DFT results

Ti4N (Cmmm)
functional: r²SCAN+D3(BJ)
average DOS within approximately ±0.4 eV of the Fermi level: 0.740 states/eV per atom

Ti2Nb3Ta2C7 (Cm), V_C^× defect (site 3 of 7), 42-atom simulation cell, with respect to the elemental phases
functional: DFT-LDA
remark: doubtful: it includes the strain energy of another functional's geometry
formation enthalpy: 0.52 eV

ScHfPt4In2 (P-6m2), Ti_Hf defect, 1/4 substitution
functional: r²SCAN-L
remark: doubtful: it includes the strain energy of another functional's geometry
energy of substitution: 0.92 eV

Sc2RuZn2 (I4/mmm)
functional: DFT (PBEsol)
lowest ω_opt(Γ) (< 0 if imaginary): 111.6 cm⁻¹